Relaxed structures from a DFT study of interstitial Mo at the perfect 60° dislocation in Si (Fd-3m)

They can include metastable forms and reference structures, such as a clean host or a free molecule. Learned potentials proposed many of the starting structures, and made any amorphous part.

The defect in the dipole's cell (MoSi576), relaxed in r2SCAN:
577
Lattice="18.2425 -18.9558 -1.0481 21.6862 18.9558 0.6063 0 0 15.3992" pbc="T T T"
Si 23.817 -0.4 -0.183
Si 25.96 0.441 -0.197
Si 17.621 -2.76 -0.061
Si 19.839 -16.194 0.013
Si 22.121 -15.398 0.025
Si 15.473 -3.596 0.008
Si 22.082 -3.561 -0.03
Si 24.283 -2.741 -0.008
Si 15.493 -15.432 0.065
Si 15.639 -13.081 0.137
Si 22.279 -13.031 0.073
Si 24.551 -12.269 0.112
Si 17.844 -12.249 0.09
Si 17.886 -9.89 0.108
Si 24.591 -9.874 0.108
Si 20.096 -9.086 0.083
Si 13.496 -6.833 0.146
Si 20.039 -6.723 0.052
Si 26.834 -6.647 0.117
Si 15.637 -5.949 0.088
Si 22.247 -5.926 0.05
Si 29.088 -3.301 0.124
Si 11.298 -3.183 0.142
Si 13.537 -9.15 0.177
Si 26.846 -9.073 0.165
Si 29.088 -5.754 0.176
Si 11.336 -9.876 0.346
Si 31.54 -2.623 0.299
Si 10.897 -0.934 0.332
Si 32.239 -0.322 0.412
Si 9.126 -6.145 0.482
Si 38.832 -0.42 0.527
Si 34.524 0.384 0.48
Si 6.912 -6.788 0.604
Si 9.144 -3.859 0.587
Si 34.962 2.721 0.727
Si 5.004 -2.749 0.76
Si 30.8 3.827 0.886
Si 33.02 6.776 0.888
Si 5.449 -0.413 0.972
Si 7.721 0.31 1.04
Si 1.175 0.418 0.981
Si 30.811 6.115 0.997
Si 29.052 0.907 1.148
Si 8.408 2.62 1.135
Si 28.596 9.862 1.141
Si 28.644 3.156 1.34
Si 10.846 3.291 1.343
Si 10.842 5.744 1.296
Si 26.438 6.815 1.338
Si 13.079 9.064 1.308
Si 26.396 9.133 1.308
Si 15.36 12.282 1.343
Si 24.303 13.066 1.349
Si 17.674 5.917 1.431
Si 24.295 5.936 1.396
Si 13.093 6.638 1.357
Si 19.886 6.712 1.43
Si 19.834 9.076 1.399
Si 15.33 9.88 1.361
Si 22.046 9.878 1.376
Si 22.094 12.237 1.394
Si 17.645 13.003 1.406
Si 24.473 15.417 1.424
Si 15.622 2.727 1.494
Si 22.307 2.75 1.543
Si 17.829 3.551 1.514
Si 24.458 3.583 1.475
Si 17.844 15.364 1.53
Si 20.128 16.195 1.473
Si 13.975 -0.456 1.675
Si 20.534 -0.41 1.726
Si 16.113 0.39 1.662
Si 22.711 0.408 1.733
Si 27.184 -0.292 1.753
Si 18.765 -15.396 1.947
Si 18.745 -3.568 1.882
Si 25.534 -3.497 1.937
Si 14.372 -2.807 1.926
Si 20.925 -2.759 1.872
Si 16.53 -16.234 1.971
Si 18.932 -13.036 2.004
Si 21.17 -12.236 1.998
Si 21.217 -9.869 2.007
Si 16.791 -9.098 2.038
Si 23.454 -9.079 2.022
Si 16.731 -6.745 2.013
Si 23.413 -6.7 1.984
Si 18.914 -5.928 1.969
Si 25.647 -5.882 2.019
Si 12.363 -3.91 2.046
Si 27.777 -2.608 1.988
Si 14.576 -12.263 2.069
Si 14.609 -9.927 2.097
Si 27.971 -9.919 2.109
Si 30.22 -6.614 2.128
Si 12.432 -6.192 2.123
Si 32.509 -5.872 2.234
Si 31.189 0.705 2.248
Si 10.233 -9.164 2.309
Si 32.621 -3.486 2.257
Si 10.227 -6.864 2.368
Si 34.965 -2.745 2.368
Si 35.504 -0.419 2.426
Si 8.129 -2.953 2.549
Si 37.779 0.386 2.455
Si 5.864 -5.969 2.554
Si 5.945 -3.642 2.653
Si 33.962 3.606 2.667
Si 10.852 -0.901 2.777
Si 31.758 2.929 2.757
Si 34.058 5.938 2.774
Si 2.208 -0.397 2.906
Si 4.494 0.405 2.941
Si 8.575 -0.672 2.959
Si 4.963 2.744 2.997
Si 29.718 6.817 2.975
Si 29.697 9.121 3.036
Si 7.307 3.466 3.061
Si 7.423 5.858 3.094
Si 27.551 6.043 3.243
Si 9.71 6.601 3.197
Si 11.958 9.907 3.216
Si 25.308 9.933 3.228
Si 12.152 2.626 3.322
Si 14.284 5.881 3.303
Si 16.516 6.703 3.34
Si 23.189 6.728 3.32
Si 16.472 9.086 3.299
Si 23.134 9.083 3.296
Si 18.716 9.862 3.323
Si 18.767 12.23 3.333
Si 25.343 12.259 3.261
Si 21.01 13.032 3.328
Si 25.56 2.796 3.417
Si 14.397 3.498 3.383
Si 21.173 3.561 3.447
Si 27.65 3.717 3.372
Si 21.004 5.92 3.363
Si 21.194 15.393 3.393
Si 23.44 16.222 3.372
Si 12.691 0.307 3.503
Si 18.99 2.752 3.461
Si 17.218 -0.422 3.629
Si 19.38 0.404 3.622
Si 23.922 -0.389 3.68
Si 26.091 0.486 3.682
Si 22.101 -3.554 3.812
Si 17.623 -2.766 3.794
Si 24.317 -2.739 3.833
Si 19.828 -16.195 3.862
Si 15.47 -15.432 3.903
Si 22.11 -15.394 3.872
Si 22.274 -13.028 3.921
Si 17.841 -12.251 3.937
Si 20.097 -9.085 3.93
Si 20.044 -6.72 3.896
Si 15.634 -5.958 3.942
Si 22.256 -5.921 3.895
Si 15.479 -3.603 3.852
Si 11.225 -3.001 3.857
Si 15.631 -13.078 3.974
Si 24.546 -12.265 3.958
Si 17.886 -9.891 3.955
Si 24.59 -9.873 3.955
Si 26.845 -9.073 4.014
Si 13.508 -6.877 4.05
Si 26.832 -6.648 3.967
Si 29.082 -5.759 4.026
Si 29.068 -3.309 3.973
Si 13.54 -9.187 4.055
Si 11.336 -9.913 4.198
Si 31.494 -2.638 4.181
Si 32.062 -0.305 4.2
Si 9.135 -6.1 4.32
Si 34.407 0.41 4.32
Si 6.923 -6.766 4.446
Si 9.141 -3.801 4.412
Si 38.81 -0.426 4.369
Si 5.018 -2.749 4.623
Si 34.928 2.733 4.561
Si 33.016 6.733 4.738
Si 1.141 0.42 4.818
Si 30.808 3.773 4.771
Si 5.549 -0.425 4.861
Si 30.802 6.071 4.863
Si 7.89 0.288 4.976
Si 8.44 2.626 4.994
Si 28.602 9.879 4.987
Si 10.848 5.75 5.149
Si 26.427 6.851 5.134
Si 26.395 9.162 5.129
Si 10.861 3.3 5.2
Si 24.296 5.941 5.239
Si 13.097 6.641 5.209
Si 13.084 9.066 5.162
Si 15.338 9.868 5.222
Si 22.044 9.881 5.228
Si 22.091 12.243 5.248
Si 15.381 12.261 5.218
Si 24.305 13.063 5.211
Si 15.611 2.727 5.341
Si 28.722 2.973 5.325
Si 24.449 3.587 5.329
Si 17.668 5.918 5.282
Si 19.883 6.71 5.284
Si 19.831 9.076 5.252
Si 17.656 13.019 5.26
Si 17.83 15.385 5.316
Si 24.473 15.418 5.284
Si 20.115 16.19 5.325
Si 22.3 2.755 5.384
Si 17.824 3.548 5.364
Si 13.844 -0.502 5.497
Si 16.009 0.379 5.497
Si 22.708 0.411 5.547
Si 20.545 -0.412 5.554
Si 18.748 -3.572 5.729
Si 20.926 -2.761 5.71
Si 27.244 -0.32 5.677
Si 16.511 -16.231 5.814
Si 18.755 -15.4 5.796
Si 21.166 -12.24 5.848
Si 23.408 -6.705 5.834
Si 18.921 -5.931 5.816
Si 12.292 -3.742 5.81
Si 25.529 -3.508 5.792
Si 14.375 -2.811 5.765
Si 18.926 -13.04 5.853
Si 14.593 -12.279 5.925
Si 21.213 -9.872 5.856
Si 16.796 -9.097 5.887
Si 23.451 -9.085 5.872
Si 16.739 -6.743 5.862
Si 12.384 -6.068 5.939
Si 25.642 -5.891 5.872
Si 27.778 -2.64 5.856
Si 14.626 -9.954 5.956
Si 27.971 -9.915 5.959
Si 30.217 -6.61 5.981
Si 10.238 -9.152 6.146
Si 32.506 -5.866 6.088
Si 32.618 -3.477 6.133
Si 10.219 -6.848 6.206
Si 34.962 -2.744 6.176
Si 35.464 -0.414 6.246
Si 31.38 0.642 6.225
Si 37.755 0.388 6.289
Si 5.883 -5.963 6.406
Si 8.193 -2.952 6.418
Si 29.098 0.87 6.406
Si 5.992 -3.633 6.508
Si 34.005 3.612 6.538
Si 31.818 2.923 6.637
Si 34.075 5.94 6.633
Si 2.18 -0.392 6.727
Si 4.45 0.417 6.745
Si 4.96 2.749 6.835
Si 29.712 6.831 6.821
Si 8.78 -0.729 6.914
Si 7.305 3.48 6.9
Si 7.421 5.867 6.937
Si 29.702 9.134 6.88
Si 9.709 6.607 7.045
Si 27.579 3.879 7.138
Si 27.504 6.163 7.06
Si 23.14 9.084 7.143
Si 11.958 9.91 7.068
Si 25.326 9.907 7.085
Si 25.362 12.245 7.113
Si 12.155 2.594 7.18
Si 14.394 3.486 7.236
Si 14.281 5.872 7.156
Si 21.013 5.917 7.212
Si 16.513 6.696 7.196
Si 23.198 6.73 7.168
Si 16.471 9.079 7.16
Si 18.712 9.862 7.176
Si 18.761 12.231 7.186
Si 21.002 13.032 7.184
Si 21.177 15.394 7.243
Si 23.419 16.227 7.217
Si 18.993 2.751 7.309
Si 25.56 2.791 7.255
Si 21.178 3.556 7.299
Si 17.218 -0.418 7.444
Si 12.755 0.28 7.426
Si 23.813 -0.401 7.513
Si 19.392 0.403 7.451
Si 25.955 0.441 7.504
Si 17.621 -2.761 7.637
Si 19.834 -16.193 7.708
Si 22.118 -15.399 7.721
Si 20.037 -6.725 7.747
Si 22.245 -5.928 7.743
Si 15.473 -3.598 7.707
Si 22.077 -3.563 7.654
Si 24.276 -2.743 7.667
Si 15.487 -15.436 7.772
Si 15.636 -13.085 7.835
Si 22.277 -13.031 7.77
Si 17.842 -12.251 7.789
Si 24.55 -12.27 7.81
Si 17.884 -9.892 7.806
Si 24.59 -9.876 7.806
Si 20.094 -9.088 7.78
Si 13.496 -6.836 7.845
Si 26.831 -6.65 7.819
Si 15.636 -5.951 7.786
Si 29.078 -3.305 7.842
Si 11.3 -3.183 7.842
Si 13.536 -9.155 7.874
Si 26.845 -9.076 7.865
Si 29.084 -5.758 7.884
Si 11.338 -9.887 8.043
Si 10.899 -0.934 8.03
Si 31.536 -2.632 8.082
Si 9.126 -6.145 8.18
Si 38.815 -0.413 8.211
Si 32.238 -0.332 8.155
Si 34.516 0.378 8.231
Si 6.912 -6.789 8.302
Si 9.145 -3.859 8.286
Si 5.005 -2.748 8.449
Si 34.956 2.715 8.43
Si 30.805 3.808 8.609
Si 33.022 6.762 8.579
Si 5.451 -0.413 8.662
Si 7.722 0.31 8.733
Si 1.165 0.421 8.67
Si 30.813 6.1 8.706
Si 8.408 2.619 8.831
Si 28.596 9.861 8.839
Si 29.056 0.887 8.851
Si 28.643 3.138 9.04
Si 10.846 3.29 9.04
Si 10.841 5.743 8.994
Si 26.438 6.813 9.036
Si 13.079 9.06 9.012
Si 26.397 9.131 9.007
Si 24.304 13.066 9.046
Si 17.674 5.916 9.131
Si 24.295 5.935 9.094
Si 13.093 6.635 9.057
Si 19.886 6.711 9.129
Si 19.834 9.074 9.098
Si 15.331 9.873 9.078
Si 22.046 9.877 9.074
Si 22.095 12.237 9.092
Si 15.361 12.273 9.085
Si 17.643 13.011 9.117
Si 17.824 15.381 9.126
Si 24.475 15.417 9.108
Si 15.622 2.727 9.194
Si 22.307 2.749 9.24
Si 17.829 3.55 9.213
Si 24.458 3.582 9.174
Si 20.116 16.202 9.187
Si 13.976 -0.457 9.374
Si 20.533 -0.412 9.424
Si 16.114 0.389 9.362
Si 22.71 0.406 9.431
Si 27.172 -0.299 9.451
Si 18.781 -15.384 9.649
Si 18.746 -3.568 9.578
Si 25.48 -3.512 9.616
Si 14.374 -2.808 9.626
Si 20.928 -2.76 9.564
Si 16.552 -16.213 9.674
Si 18.937 -13.028 9.703
Si 21.173 -12.235 9.696
Si 21.214 -9.87 9.704
Si 16.791 -9.098 9.736
Si 23.448 -9.086 9.72
Si 16.732 -6.745 9.711
Si 23.4 -6.708 9.68
Si 18.915 -5.929 9.666
Si 25.628 -5.896 9.715
Si 12.364 -3.911 9.746
Si 27.695 -2.632 9.663
Si 14.574 -12.265 9.767
Si 14.608 -9.928 9.795
Si 27.965 -9.927 9.809
Si 30.206 -6.626 9.836
Si 12.433 -6.193 9.822
Si 10.234 -9.167 10.005
Si 32.492 -5.859 9.968
Si 35.085 -2.76 10.04
Si 31.166 0.651 9.993
Si 10.227 -6.866 10.066
Si 32.54 -3.468 10.083
Si 35.624 -0.396 10.127
Si 8.128 -2.952 10.246
Si 37.846 0.41 10.174
Si 5.865 -5.966 10.25
Si 5.942 -3.639 10.347
Si 33.944 3.603 10.358
Si 10.851 -0.901 10.475
Si 31.75 2.884 10.481
Si 34.054 5.938 10.474
Si 2.219 -0.395 10.588
Si 4.501 0.406 10.631
Si 8.574 -0.671 10.656
Si 4.966 2.744 10.691
Si 29.717 6.819 10.674
Si 29.696 9.123 10.735
Si 7.308 3.464 10.757
Si 7.421 5.854 10.791
Si 27.551 6.04 10.941
Si 9.708 6.596 10.895
Si 11.953 9.899 10.917
Si 25.308 9.933 10.925
Si 12.151 2.625 11.021
Si 14.285 5.879 11.004
Si 16.518 6.696 11.043
Si 23.19 6.727 11.018
Si 16.477 9.077 11.006
Si 23.135 9.082 10.993
Si 18.718 9.86 11.022
Si 18.772 12.229 11.032
Si 25.344 12.26 10.958
Si 21.015 13.03 11.027
Si 25.556 2.795 11.116
Si 14.397 3.496 11.083
Si 21.174 3.56 11.146
Si 27.646 3.714 11.069
Si 21.005 5.918 11.061
Si 21.225 15.39 11.074
Si 23.461 16.223 11.059
Si 12.691 0.306 11.203
Si 18.991 2.75 11.16
Si 17.22 -0.423 11.329
Si 19.382 0.402 11.322
Si 23.918 -0.391 11.379
Si 26.087 0.486 11.382
Si 22.092 -3.554 11.512
Si 17.628 -2.767 11.494
Si 24.302 -2.741 11.532
Si 19.848 -16.187 11.559
Si 15.51 -15.396 11.609
Si 22.122 -15.393 11.571
Si 22.273 -13.031 11.62
Si 17.853 -12.238 11.638
Si 20.1 -9.081 11.629
Si 20.043 -6.717 11.596
Si 15.636 -5.957 11.642
Si 22.253 -5.921 11.595
Si 15.483 -3.602 11.552
Si 28.855 -3.425 11.639
Si 11.222 -3.001 11.556
Si 15.642 -13.05 11.677
Si 24.541 -12.277 11.658
Si 17.889 -9.881 11.656
Si 24.573 -9.892 11.655
Si 26.82 -9.107 11.714
Si 13.509 -6.875 11.749
Si 26.785 -6.7 11.666
Si 29.008 -5.829 11.722
Si 13.54 -9.186 11.754
Si 11.335 -9.909 11.897
Si 31.138 -2.727 11.877
Si 31.887 -0.531 11.912
Si 9.135 -6.099 12.018
Mo 34.132 -1.779 12.006
Si 34.611 0.556 12.049
Si 6.922 -6.761 12.144
Si 9.137 -3.8 12.11
Si 38.89 -0.423 12.064
Si 5.022 -2.749 12.321
Si 34.949 2.853 12.287
Si 33.012 6.737 12.437
Si 1.191 0.428 12.514
Si 30.797 3.776 12.467
Si 5.548 -0.424 12.558
Si 30.799 6.074 12.561
Si 7.89 0.288 12.674
Si 8.44 2.626 12.693
Si 28.6 9.885 12.683
Si 10.848 5.749 12.849
Si 26.426 6.852 12.831
Si 26.394 9.163 12.827
Si 10.861 3.299 12.9
Si 24.296 5.942 12.939
Si 13.097 6.639 12.909
Si 13.083 9.064 12.863
Si 15.34 9.865 12.923
Si 22.047 9.878 12.926
Si 22.097 12.239 12.946
Si 15.383 12.257 12.921
Si 24.308 13.064 12.909
Si 15.611 2.727 13.042
Si 28.712 2.977 13.027
Si 24.448 3.587 13.029
Si 17.671 5.912 12.982
Si 19.885 6.709 12.983
Si 19.834 9.074 12.95
Si 17.658 13.016 12.954
Si 17.985 15.366 13.007
Si 24.481 15.419 12.981
Si 20.21 16.199 13.019
Si 22.3 2.755 13.084
Si 17.826 3.544 13.064
Si 13.843 -0.502 13.197
Si 16.009 0.378 13.197
Si 22.71 0.411 13.249
Si 20.546 -0.412 13.257
Si 18.752 -3.57 13.433
Si 20.931 -2.76 13.418
Si 27.244 -0.325 13.372
Si 16.549 -16.207 13.516
Si 18.782 -15.386 13.494
Si 21.173 -12.236 13.549
Si 23.399 -6.708 13.537
Si 18.924 -5.929 13.518
Si 12.291 -3.741 13.509
Si 25.493 -3.514 13.506
Si 14.376 -2.811 13.464
Si 18.936 -13.03 13.554
Si 14.595 -12.27 13.629
Si 21.213 -9.87 13.558
Si 16.799 -9.093 13.589
Si 23.448 -9.087 13.573
Si 16.741 -6.739 13.563
Si 12.384 -6.066 13.638
Si 25.629 -5.898 13.575
Si 27.723 -2.656 13.563
Si 14.627 -9.946 13.658
Si 27.968 -9.919 13.658
Si 30.214 -6.607 13.669
Si 32.498 -5.815 13.749
Si 32.52 -3.404 13.668
Si 10.237 -9.149 13.845
Si 10.219 -6.845 13.905
Si 35.194 -2.737 13.918
Si 31.368 0.623 13.88
Si 35.643 -0.402 13.967
Si 37.865 0.414 13.98
Si 5.882 -5.961 14.107
Si 8.19 -2.952 14.12
Si 29.092 0.876 14.106
Si 5.987 -3.631 14.213
Si 31.811 2.911 14.317
Si 33.985 3.645 14.269
Si 34.07 5.968 14.342
Si 2.196 -0.391 14.436
Si 4.46 0.418 14.45
Si 4.965 2.75 14.538
Si 29.707 6.842 14.514
Si 8.776 -0.728 14.616
Si 7.309 3.48 14.602
Si 7.421 5.865 14.638
Si 29.699 9.143 14.576
Si 9.709 6.605 14.746
Si 27.574 3.887 14.837
Si 27.501 6.17 14.76
Si 23.141 9.085 14.844
Si 11.955 9.912 14.765
Si 25.326 9.909 14.785
Si 25.362 12.246 14.814
Si 12.153 2.594 14.88
Si 14.393 3.486 14.936
Si 14.281 5.872 14.856
Si 21.013 5.917 14.912
Si 16.514 6.692 14.894
Si 23.199 6.731 14.869
Si 16.475 9.073 14.856
Si 18.714 9.86 14.873
Si 18.766 12.23 14.879
Si 21.009 13.028 14.88
Si 21.212 15.387 14.948
Si 23.443 16.228 14.922
Si 18.994 2.751 15.011
Si 25.559 2.792 14.955
Si 21.179 3.557 15
Si 17.218 -0.417 15.145
Si 12.754 0.279 15.126
Si 19.393 0.402 15.152
